With PBE+D3(BJ), we obtain for SnReS2Se2 (P3m1) (-3% uniaxial strain along [11-20], other dimensions held) a mean distance to the nearest neighbour of 2.523 Å, a shortest distance from Sn to its first shell of neighbours of 2.553 Å and a longest distance from Sn to its first shell of neighbours of 2.714 Å.